Within Kwant, on bands from HSE06 with spin-orbit coupling, chalcopyrite BeSnAs2 (remark: or less, for an indirect gap, without phonons) is found to have a J_peak (forward tunnelling) of -6 log₁₀ of A/cm².